{"compound": "Hg2Pb2SSe3", "space_group": "P3m1", "method": "HSE06 hybrid DFT", "density [g cm⁻³]": 6.763, "mean nearest-neighbour distance [Å]": 2.737, "unit-cell parameter a [Å]": 4.391, "length of lattice vector c [Å]": 15.95, "mean distance between the mercury site and the 4 closest atoms [Å]": 2.674}
{"compound": "strontium hexafluoroplumbate", "space_group": "R-3", "method": "HSE06 hybrid DFT", "conduction-band effective mass [m_0]": 0.70}
{"compound": "tungsten mononitride", "space_group": "P6_3/mmc", "method": "r2SCAN meta-GGA", "unit-cell parameter a [Å]": 2.817, "length of lattice vector c [Å]": 11.79, "density [g cm⁻³]": 16.21, "mean nearest-neighbour distance [Å]": 2.188, "experiment": "WN (hexagonal, P-6m2): density = 15940 kg/m³"}
{"compound": "C4H6", "space_group": "C2/m", "method": "DFT-LDA", "atomic volume [Å3/atom]": 7.8}
{"compound": "calcium selenite", "space_group": "P2_1/c", "system": "biaxial ε∥ = +1.5%, (010) plane", "method": "r2SCAN meta-GGA", "theoretical energy band gap [eV]": 4.73}
{"compound": "Bi2CsMg2Rb", "space_group": "P4mm", "method": "r2SCAN meta-GGA", "C13 [GPa]": 10.20, "C33 [GPa]": 22.90, "C44 [GPa]": 6.70, "ν_VRH": 0.244, "isotropic aggregate VP [km/s]": 2.540, "transverse sound velocity vt of the polycrystalline aggregate [km/s]": 1.478}
{"compound": "Al3Cr", "space_group": "I4/mmm", "system": "-2% strain applied along the [001] axis", "method": "DFT (PBEsol)", "remark": "not the ground state", "energy difference ΔE with respect to the unstrained lattice [meV/atom]": 3.421, "uniaxial tensile stress (negative in compression) [GPa]": -3.577}
{"compound": "ordered Cd0.25Zn0.75O", "space_group": "R-3m", "method": "r2SCAN+D4", "conduction-band effective mass [m_0]": 0.19}
{"compound": "CaFeNiSi2", "space_group": "C2", "method": "DFT (PBEsol)", "DOS within ~0.4 eV of EF [states/eV per atom]": 0.611, "energy relative to the I-4m2 ordering [meV/atom]": 1.533}
{"compound": "ordered SnSe0.5Te0.5", "system": "2D sheet, isotropic in-plane strain of -2.4%", "method": "HSE06 hybrid DFT", "theoretical energy band gap [eV]": 0.44}
{"compound": "AgF6TlV", "space_group": "F-43m", "system": "biaxial ε∥ = -1.5%, (111) plane", "method": "DFT (PBEsol)", "remark": "doubtful: the average over energy may be far from the value at the Fermi level itself, and can even change the other way", "DOS within ~0.2 eV of EF [states/eV per atom]": 0.914}
{"compound": "AlO3V", "space_group": "P6_3/mmc", "method": "DFT-LDA", "remark": "doubtful: it includes the strain energy of another functional's geometry", "E_form [eV per atom]": -2.90}